Ag3PdZn2Si4 in No. 5 by r2SCAN meta-GGA → electronic density of states near the Fermi level (within about 0.4 eV) 0.290 states/eV per atom
TiNb11 in No. 10 by HSE06 hybrid DFT → electronic density of states near the Fermi level (within about 0.4 eV) 1.200 states/eV per atom
Sn3Si3CGe5 in No. 8, neutral tin vacancy (V_Sn) (next to 1 C), supercell of 36 atoms by r2SCAN meta-GGA → electronic density of states near the Fermi level (within about 0.4 eV) 0.182 states/eV per atom
In2S (diindium sulfide) in No. 166, lead at the indium position (Pb_In) (3-fold site), 1 out of 16 by MS0 → electronic density of states near the Fermi level (within about 0.4 eV) 0.319 states/eV per atom
ZrPd6Si4 in No. 187 by HSE06 hybrid DFT → electronic density of states near the Fermi level (within about 0.4 eV) 0.314 states/eV per atom
SrZn3 in No. 59, magnesium at the zinc position (Mg_Zn) (site 1 of 2), 8.33% Mg-doped by r2SCAN+SOC → electronic density of states near the Fermi level (within about 0.4 eV) 0.453 states/eV per atom
Mg5Au4Ge in P4/mmm by r2SCAN+SOC (remark: doubtful) → electronic density of states near the Fermi level (within about 0.4 eV) 0.259 states/eV per atom
Au2Cu in No. 62 by DFT (PBEsol) → electronic density of states near the Fermi level (within about 0.4 eV) 0.312 states/eV per atom
AuBi2As in R3m, Sn substituting for Bi (site 1 of 2), 7.14% Sn by OFR2 → electronic density of states near the Fermi level (within about 0.4 eV) 0.446 states/eV per atom
Sc4Sb3Se in No. 25, sulfur at the selenium position (S_Se), 1 out of 4 by r2SCAN meta-GGA → electronic density of states near the Fermi level (within about 0.4 eV) 0.376 states/eV per atom
ZrPtSi in No. 186, copper at the platinum position (Cu_Pt), 1 out of 12 by WC → electronic density of states near the Fermi level (within about 0.4 eV) 0.306 states/eV per atom
La8As3Se5 in R-3m by DFT-LDA → electronic density of states near the Fermi level (within about 0.4 eV) 0.430 states/eV per atom
γ-Ti3O5 in C2/c by HSE06 hybrid DFT (remark: doubtful: a missing or small moment may come from starting with too little spin, or none) → electronic density of states near the Fermi level (within about 0.4 eV) 0.109 states/eV per atom
La6Rh2CoPt in No. 146, neutral hydrogen in an interstitial position (H_i), supercell of 30 atoms by r2SCAN meta-GGA → electronic density of states near the Fermi level (within about 0.4 eV) 0.685 states/eV per atom
Hf3Zr3NbN8 in No. 166 by BLYP → electronic density of states near the Fermi level (within about 0.4 eV) 0.323 states/eV per atom
CoCrAs2 in Pmn21 by rMS-RPBEl → electronic density of states near the Fermi level (within about 0.4 eV) 0.409 states/eV per atom, degree of spin polarisation around EF 37.54 %, largest on-site spin moment 2.685 Bohr magnetons
Y3InN2 in P63/mmc, Bi substituting for Y (3-fold site), 1 in 18 by vdW-DF3-opt2 → electronic density of states near the Fermi level (within about 0.4 eV) 0.362 states/eV per atom
SrNi6P2 in P4/mmm by DFT (PBEsol) → electronic density of states near the Fermi level (within about 0.4 eV) 1.144 states/eV per atom, degree of spin polarisation around EF -4.55 %, largest on-site spin moment 0.122 Bohr magnetons
PtPd3Sb in No. 12, silver at the palladium position (Ag_Pd) (next to 6 Pd, 1 Pt and 5 Sb), 1 out of 18 by r2SCAN meta-GGA → electronic density of states near the Fermi level (within about 0.4 eV) 0.582 states/eV per atom
Pd5Cu2Sb in Fmmm, Pb substituting for Sb, 1 in 4 by r2SCAN meta-GGA → electronic density of states near the Fermi level (within about 0.4 eV) 0.468 states/eV per atom
ordered LaPt2Ge0.5Si1.5 in No. 115, neutral silicon vacancy (V_Si) (5-fold site), supercell of 30 atoms by r2SCAN+SOC → electronic density of states near the Fermi level (within about 0.4 eV) 0.464 states/eV per atom
L12 VIr3, manganese at the vanadium position (Mn_V), 1 out of 8 by rMS-RPBEl → electronic density of states near the Fermi level (within about 0.4 eV) 0.615 states/eV per atom, degree of spin polarisation around EF 15.47 %, total magnetization of the cell 3.58 Bohr magnetons, largest on-site spin moment 3.365 Bohr magnetons
LaPdGa in No. 157, zinc at the gallium position (Zn_Ga), 1 out of 9 by HSE06 hybrid DFT → electronic density of states near the Fermi level (within about 0.4 eV) 0.518 states/eV per atom
MgY2Ni9 in No. 12 by HSE06 hybrid DFT → electronic density of states near the Fermi level (within about 0.4 eV) 0.289 states/eV per atom, degree of spin polarisation around EF 16.41 %, largest on-site spin moment 0.713 Bohr magnetons